DFT results

Mg4Pt2GaGe, (11-20) film, around 11 Å in thickness, indices relative to the ordered structure's axes, outermost Mg exchanged for Hg; r2SCAN; work function: 4.50 eV
tetragonal Zr2N (I4_1/amd), (110) slab, d_slab = 7.9 Å; r2SCAN; work function: 3.18 eV